Calculated properties

layer of atomic N on stepped Rh(211), N coverage of 5.6 atoms/nm²; r²SCAN+rVV10 on rescaled rev-vdW-DF2 geometries (remark: the same calculation in rev-vdW-DF2 missed its lab check on pure metals; the slab may have a lower magnetic state; metastable, as a structure with two adatoms bonded lies lower); mean adsorption energy per N atom, N taken from gaseous NH₃ minus 3/2 H₂, negative if exothermic 0.54 eV
hydroxylated α-Al₂O₃(0001) surface with 5.1 nm⁻² terminal and 5.1 nm⁻² bridging OH, reaction O-H* + MgCp2 → O-Mg(C5H5)* + CpH (first ligand exchange), in-plane supercell area of 1.37 nm²; RPBE//r²SCAN+rVV10 (remark: not checked against measurements; a ligand has slipped in that state; includes a rearrangement of the surface; other bonds change too); energy of adsorption of the unreacted species (exothermic taken as negative) 0.58 eV
BAs in F4̄3m, under uniaxial tension along [211], all other stress components relaxed; r2SCAN meta-GGA; interatomic distance of the most elongated B-As neighbor pair at 12.5% strain in tension 2.296 angstrom; interatomic distance of the most elongated B-As neighbor pair at 15% strain in tension 2.364 angstrom; interatomic distance of the most elongated B-As neighbor pair at 16.2% strain in tension 2.407 angstrom; interatomic distance of the most elongated B-As neighbor pair at 17.5% strain in tension 2.447 angstrom; interatomic distance of the most elongated B-As neighbor pair at 18.1% strain in tension 2.477 angstrom; interatomic distance of the most elongated B-As neighbor pair at 18.8% strain in tension 2.509 angstrom
rhodium silicide (RhSi) in Pnma, vacancy-mediated Cu diffusion, at a Si lattice site with a paired Si vacancy, cell axes ordered b < a < c; PBEsol on r²SCAN geometries (remark: the same calculation in r2SCAN missed its lab check); diffusion activation energy at constant vacancy concentration 0.39 eV